Q: What does r2SCAN molecular dynamics give for one impact of a neutral 5 eV Cl atom on amorphous SiO2 with 1.4 free OH per nm² (incident along the normal, aimed at a point 0.1 Å from the highest Si atom, on a line that passes 1.28 Å from O at the top and 1.96 Å from H 0.1 Å above the top, slab at 0 K, at the moment of the greatest force on the projectile) (remark: one trajectory, not a mean; a learned potential made the glass)?
A: The force experienced by the projectile is 8.2 eV/Å, the separation between the projectile and its nearest Si neighbour is 1.91 Å and the signed depth of the projectile from the uppermost host atom (positive downward) is -0.90 Å.

Task: estimate the r2SCAN molecular dynamics result for one impact of a neutral 25 eV Ar atom on m-HfO2(-111) fluorinated to 18.3 F atoms/nm² (incident at 75° from the normal, on a line that passes 0.66 Å from F 1.8 Å above the top and 1.29 Å from F 1.0 Å above the top, slab at 0 K, at the moment of the greatest force on the projectile) (remark: one trajectory, not a mean).
Answer: force experienced by the projectile 17.4 eV/Å, separation between the projectile and its nearest F neighbour 1.72 Å, signed depth of the projectile from the uppermost host atom (positive downward) -3.02 Å and projectile kinetic energy 17.79 eV

Q: What does r2SCAN molecular dynamics give for one impact of a neutral 50 eV Ar atom on adsorbate-free Si0.5Ge0.5(100) with p(2×2) dimer buckling (incident at 30° from the normal, on a line that passes 1.60 Å from Ge 1.5 Å below the top and 0.75 Å from Ge 2.9 Å below the top, slab at 0 K, at the moment of the greatest force on the projectile) (remark: one trajectory, not a mean)?
A: The force experienced by the projectile is 71.7 eV/Å, the separation between the projectile and its nearest Ge neighbour is 1.43 Å, the signed depth of the projectile from the uppermost host atom (positive downward) is 1.59 Å and the projectile kinetic energy is 16.55 eV.